Simulation summary

When the Zr_Ti defect (next to 7 Al and 7 Ti) in Al₂Ti₃ (space group R3̄m, No. 166) (on 1 of 21 sublattice sites) is calculated with r2SCAN, the energy of substitution is 0.25 eV.
When Mo₂WSSe₅ (space group Cm, No. 8) is calculated with r2SCAN+D3(BJ), the calculated band gap Eg is 1.01 eV.
We ran r2SCAN on the V_Ru (q = 0) defect (next to 2 Al, 3 Ni, 3 Ru and 6 Ti) in AlNiRu₂Ti₂ (space group P3m1, No. 156) (36 atoms/cell) and found that its mean outward NN displacement Δr around the defect is -0.020 Å and its maximum host-atom displacement is 0.068 Å.
We ran SevenNet-l3i5 (machine-learned potential) on YLa₄Se₅ (space group I4/m, No. 87) (remark: without LO-TO splitting) and found that its maximum zone-center phonon frequency (no LO-TO splitting) is 178 cm-1.
When the Cr_V defect in Zn₇V (space group Fm3̄m, No. 225) (on 1 of 4 sublattice sites) is calculated with MACE-MPA-0 (machine-learned potential), the energy of substitution is 0.32 eV.
We ran B3LYP on Cr₃K₂CsTe₆ (space group C2/m, No. 12) and found that its calculated band gap Eg is 1.20 eV.
We ran r2SCAN on Sn₂CeMg (space group I4̄2m, No. 121) (remark: doubtful: it includes the strain energy of another functional's geometry) and found that its E_f is -0.52 eV atom⁻¹.
We ran optPBE-vdW on IrLi₂Br₅Cl (space group P1, No. 1) and found that its cell volume per atom is 24.8 Å3/atom.
When the Hᵢ (q = 0) defect in Cr₄SbSe₈ (space group R3̄m, No. 166) (supercell size: 26 atoms, reference: pure elements) is calculated with PBEsol, the E_f is 0.08 eV.
We ran r2SCAN on the Mg_In defect in In₃AgPdIrY₃ (space group P3, No. 143) (on 1 of 9 sublattice sites) and found that its a-axis length is 7.772 Å, its c is 3.791 Å, its ⟨dNN⟩ (dopant site, 4-fold coordination) is 2.829 Å and its volume change per atom is -0.071 %.
We ran BEEF-vdW on a neutral O interstitial in Ti6PtIn (space group Pm-3) (32-atom cell) and found that its electronic DOS in a window of about ±0.4 eV centered on the Fermi energy is 1.168 states/eV per atom.
When a (112̄0)-oriented surface of CuScSe₂ (space group P3m1, No. 156) (15.5-Å-thick slab) is calculated with rMS-RPBEl, the E_vac − E_VBM is 4.68 eV.
We ran LDA on Si substituting for C (site 2 of 2) in C3N (space group Cmmm) (1 in 24) (remark: doubtful: it includes the strain energy of another functional's geometry) and found that its energy of substitution is 3.94 eV.
We ran HISS+SOC on the (010) surface of BeGeN2 (space group Pna21) (11.8 Å film) and found that its E_vac − E_VBM is 7.31 eV.
We ran PBEsol on a neutral C interstitial in rock-salt ScN (space group Fm-3m) (32-atom cell, N-rich) and found that its E_f is 5.25 eV.
When a (112̄0)-oriented surface of AlZr₂N (space group R3̄m, No. 166) (8.0-Å-thick slab) is calculated with PBEsol, the electronic DOS in a window of about ±0.2 eV centered on the Fermi energy is 0.553 states/eV per atom.
We ran HSE06 on a (110)-oriented surface of calcium pyroniobate (space group C2/m, No. 12) (10.9-Å-thick slab) and found that its E_vac − E_VBM is 7.66 eV.
We ran r2SCAN on Cd₄As₃P₅ (space group P1, No. 1) and found that its conduction-band effective mass is 0.53 m_0.
We ran r2SCAN on Ag₃Cu₂NiIr (space group Cm, No. 8) and found that its E_f is 0.28 eV atom⁻¹.
When the V_Rb (q = 0) defect in MnRbSe₂ (space group I4̄m2, No. 119) (36 atoms/cell) is calculated with HSE06, the total spin magnetic moment of the cell is 35 μ_B and the largest local spin magnetic moment μ_spin is 4.189 μ_B.
We ran HSE06 on a (112̄0)-oriented surface of IrCdRbCl₆ (space group P312, No. 149) (9.8-Å-thick slab) and found that its E_vac − E_VBM is 7.23 eV.
When the Hᵢ (q = 0) defect in TaCr₃Ag₂S₈ (space group P2/m, No. 10) (28 atoms/cell) is calculated with r2SCAN (remark: not the ground state), the total spin magnetic moment of the cell is 19 μ_B and the largest local spin magnetic moment μ_spin is 2.892 μ_B.
We ran optB88-vdW on a (112̄0)-oriented surface of Au₂Sr₂PAs (space group P6̄m2, No. 187) (8.8-Å-thick slab) (remark: doubtful: it includes the strain energy of another functional's geometry) and found that its specific surface energy is 0.91 J/m^2.
When a (110)-oriented surface of Zn₂Cs₂STe₂ (space group C2/m, No. 12) (8.2-Å-thick slab) is calculated with HSEsol, the E_vac − E_VBM is 4.36 eV.